Relaxed structures from a DFT study of the reaction SiH2I2* → SiH2I* + I* on Si-terminated tetragonal MoSi2(112) precovered with 3.6 (Cp) per nm²

They can include metastable forms and reference structures, such as a clean host or a free molecule. Learned potentials proposed many of the starting structures, and made any amorphous part.

A slab (C30H30Mo32Si80), relaxed in rev-vdW-DF2 with the first 64 atoms held:
172
Lattice="12.8556 0 0 -0.0108 12.8556 0 0 0 27.5" pbc="T T F"
Si 0.033 0.033 6
Si 6.461 0.033 6
Si 3.244 3.247 6
Si 9.672 3.247 6
Si 0.028 6.461 6
Si 6.456 6.461 6
Si 3.239 9.675 6
Si 9.667 9.675 6
Si 4.03 0.817 6.673
Si 10.458 0.817 6.673
Si 0.814 4.031 6.673
Si 7.242 4.031 6.673
Si 4.025 7.245 6.673
Si 10.453 7.245 6.673
Si 0.808 10.459 6.673
Si 7.236 10.459 6.673
Mo 1.63 1.631 7.321
Mo 8.058 1.631 7.321
Mo 4.841 4.845 7.321
Mo 11.269 4.845 7.321
Mo 1.624 8.059 7.321
Mo 8.052 8.059 7.321
Mo 4.836 11.273 7.321
Mo 11.263 11.273 7.321
Si 5.657 2.445 7.968
Si 12.085 2.445 7.968
Si 2.44 5.659 7.968
Si 8.868 5.659 7.968
Si 5.652 8.873 7.968
Si 12.079 8.873 7.968
Si 2.435 12.087 7.968
Si 8.863 12.087 7.968
Si 0.015 0.015 8.641
Si 6.443 0.015 8.641
Si 3.226 3.229 8.641
Si 9.654 3.229 8.641
Si 0.01 6.443 8.641
Si 6.438 6.443 8.641
Si 3.221 9.657 8.641
Si 9.649 9.657 8.641
Mo 4.042 0.829 9.289
Mo 10.47 0.829 9.289
Mo 0.826 4.043 9.289
Mo 7.253 4.043 9.289
Mo 4.037 7.257 9.289
Mo 10.465 7.257 9.289
Mo 0.82 10.471 9.289
Mo 7.248 10.471 9.289
Si 1.642 1.643 9.937
Si 8.069 1.643 9.937
Si 4.853 4.857 9.937
Si 11.281 4.857 9.937
Si 1.636 8.071 9.937
Si 8.064 8.071 9.937
Si 4.847 11.285 9.937
Si 11.275 11.285 9.937
Si 5.639 2.427 10.609
Si 12.066 2.427 10.609
Si 2.422 5.641 10.609
Si 8.85 5.641 10.609
Si 5.633 8.855 10.609
Si 12.061 8.855 10.609
Si 2.417 12.069 10.609
Si 8.845 12.069 10.609
Mo 0.008 0.028 11.236
Mo 3.226 3.23 11.242
Mo 9.66 3.229 11.248
Mo 0.014 6.442 11.235
Mo 6.45 0.011 11.262
Mo 6.435 6.444 11.265
Mo 3.219 9.656 11.256
Mo 9.648 9.659 11.264
Si 10.46 0.804 11.843
Si 0.809 4.028 11.836
Si 4.027 0.801 11.862
Si 7.236 4.03 11.866
Si 4.021 7.245 11.864
Si 10.442 7.25 11.874
Si 0.805 10.442 11.875
Si 7.23 10.456 11.872
Si 1.654 1.63 12.724
Si 8.039 1.645 12.749
Si 11.271 4.86 12.717
Si 4.846 4.854 12.759
Si 1.641 8.081 12.768
Si 8.055 8.055 12.777
Si 4.837 11.273 12.784
Si 11.27 11.274 12.765
Mo 5.623 2.421 13.125
Mo 2.405 5.617 13.14
Mo 8.843 5.627 13.138
Mo 5.625 8.846 13.14
Mo 12.052 8.837 13.138
Mo 2.394 12.061 13.12
Mo 12.042 2.417 13.181
Mo 8.828 12.052 13.178
Si 0.043 0.082 13.806
Si 3.273 3.235 13.824
Si 9.614 3.294 13.837
Si 0.068 6.487 13.805
Si 6.435 0.038 13.861
Si 6.448 6.482 13.872
Si 9.696 9.629 13.872
Si 3.218 9.729 13.865
Si 10.267 0.902 14.296
Si 0.802 3.999 14.299
Si 3.896 7.31 14.445
Si 3.926 0.829 14.457
Si 7.126 4.071 14.465
Si 10.608 6.939 14.503
Si 7.275 10.321 14.481
Si 0.497 10.644 14.499
H 7.5 1.601 16.243
H 10.773 4.316 16.167
H 2.435 7.44 16.292
H 2.521 0.551 16.37
C 3.605 0.763 16.379
C 7.052 3.826 16.397
C 10.827 6.584 16.44
C 3.522 7.25 16.36
H 11.962 10.288 16.424
C 7.319 10.369 16.443
C 0.095 10.78 16.431
H 5.96 3.768 16.544
C 11.32 5.182 16.53
H 3.436 4.989 16.566
H 4.357 11.491 16.57
H 12.215 0.066 16.684
C 7.769 2.556 16.69
H 7.596 8.127 16.717
H 6.25 10.443 16.696
H 9.808 6.74 16.825
H 7.979 12.515 16.802
C 3.848 5.923 16.942
C 7.992 9.126 16.895
C 8.185 11.458 16.945
C 4.423 12.517 16.928
C 0.058 12.153 16.99
H 3.544 2.93 17.069
C 12.549 5.176 17.128
C 11.899 7.372 17.088
H 1.441 9.06 17.089
H 4.24 9.291 17.059
C 3.992 1.944 17.181
C 7.735 4.83 17.244
C 4.278 8.212 17.193
H 11.87 8.446 17.234
C 1.155 10.099 17.22
H 0.297 4.292 17.339
H 7.442 5.877 17.297
C 0.055 6.537 17.47
C 8.768 2.81 17.584
C 9.14 9.468 17.553
C 9.265 10.912 17.575
C 5.241 0.164 17.907
C 8.735 4.218 17.939
H 9.478 2.081 17.978
C 4.72 6.1 17.973
H 0.976 6.828 17.975
H 9.843 8.777 18.013
H 10.095 11.461 18.021
C 1.013 12.262 17.959
C 4.958 1.577 18.071
C 4.994 7.52 18.124
C 1.704 10.992 18.091
H 1.244 0.298 18.547
H 5.975 12.464 18.477
H 9.421 4.698 18.637
H 5.157 5.313 18.587
H 5.462 2.231 18.783
H 2.526 10.797 18.777
H 5.671 7.951 18.862
